Computed values

With DFT-r2SCAN, we obtain for cubic La₄CoZn [F-43m, no. 216] a volume-specific absorption cross-section σ_abs/V of a small sphere in H₂O (400–700 nm) of 15 μm²/μm³ and a volume-specific absorption cross-section σ_abs/V of a small sphere in H₂O (700–1350 nm) of 3.3 μm²/μm³.
With DFT-r2SCAN, we obtain for tetragonal TiFe₄Si₂ [P4₂/mnm, no. 136] a principal component of the electric field gradient at the silicon site of -2.47 ×10²¹ V/m² and a Si quadrupolar asymmetry parameter η_Q of 0.99.
With DFT-r2SCAN, we obtain for ScRuPtSn [I-4m2] a bulk modulus B of 177 GPa.
With r2SCAN+rVV10, we obtain for SrUO2(TeO3)2 [C2/m] a heat of formation of -2.29 eV/atom.